{"formula": "amorphous InZnO_x (In/Zn = 5/1)", "case": "O atom (bonded to 3 In; to 4 In without the defect; 1.57 Å from the defect) at an O vacancy (charge +2; the missing O was bonded to 3 In and 1 Zn; nearest metals Zn at 1.3 Å, In at 2.3 Å, In at 2.4 Å, In at 2.9 Å and Zn at 3.2 Å)", "xc": "HSE06 on r2SCAN geometries", "remark": "such values missed their lab check; a learned potential made the glass; includes a lasting rearrangement of the glass", "NQCC C_Q for ¹⁷O [MHz]": 5.27}
{"formula": "amorphous GaZnO_x (Ga/Zn = 1/2)", "case": "O atom (bonded to 2 Ga and 1 Zn at 1.82 to 1.90 Å), pristine, quenched model 3", "xc": "HSE06 on r2SCAN geometries", "remark": "such values missed their lab check; a learned potential made the glass", "NQCC C_Q for ¹⁷O [MHz]": 4.74}
{"formula": "In-Ga-Zn oxide (amorphous, 5:1:6 metal atomic ratio)", "case": "O atom (bonded to 1 In, 1 Ga and 1 Zn; 2.98 Å from the defect) at an O vacancy (charge +2; the missing O was bonded to 2 In and 2 Zn; nearest metals Zn at 2.2 Å, In at 2.2 Å, Zn at 2.6 Å, In at 2.6 Å and Ga at 3.3 Å)", "xc": "DFT (r2SCAN)", "remark": "such values missed their lab check; a learned potential made the glass", "NQCC C_Q for ¹⁷O [MHz]": 4.92, "ηQ": 0.22}
{"formula": "amorphous GaZnO_x (Ga/Zn = 1/5)", "case": "O atom (neighbours Zn at 1.95 Å (which has 3 O), Zn at 1.97 Å (4 O), Zn at 2.02 Å (4 O), Zn at 2.02 Å (4 O); 2.99 Å from the defect) at an O vacancy (charge 0; the missing O was bonded to 2 Ga and 1 Zn; nearest metals Ga at 1.5 Å, Ga at 1.5 Å, Zn at 2.1 Å, Zn at 3.0 Å and Zn at 3.4 Å)", "xc": "DFT (r2SCAN)", "remark": "such values missed their lab check; a learned potential made the glass", "NQCC C_Q for ¹⁷O [MHz]": 2.68, "ηQ": 0.55}